DFT results

Task: estimate the LDA result for TiSi2C3 in I-4m2 (-2% (001) biaxial strain).
Answer: computed direct band gap 0.759 eV